Computed values

DFT-PBEsol gives Co substituting for Pd in PdF4 (I41md) (1 in 6) a M_tot per cell of 1 Bohr magnetons and a largest single-site spin moment (m_max) of 0.619 Bohr magnetons. DFT-PBEsol gives sulfur on the chlorine site (S(Cl)) in B2 KCl (Pm-3m, No. 221) (substituted fraction x = 1/16) a M_tot per cell of 0.997 Bohr magnetons and a largest single-site spin moment (m_max) of 0.458 Bohr magnetons.